Computed values

formula	space group	functional	result
Sr₁₅LuCu₃₁PdO₃₂	Pm	B3LYP	net magnetic moment 0.0 μB/atom
PbMoSbO₄	P4₂/m	r2SCAN+U+rVV10	mean surface energy of the equilibrium shape 0.92 J/m²; share of the equilibrium shape on its main form of face 38 %; flatness of the equilibrium shape 1; elongation of the equilibrium shape 1.13; sphericity of the equilibrium shape 0.94; formation energy of a 5 nm particle -1.516 eV per atom